Calculated properties

LiFeP2O7 (P21), -2% uniaxial strain along [001]
functional: DFT (PBE)
remark: not the ground state; doubtful
effective mass of electrons: 7.78 mₑ

BiFeV (F-43m)
functional: r2SCAN meta-GGA
effective mass of electrons: 0.63 mₑ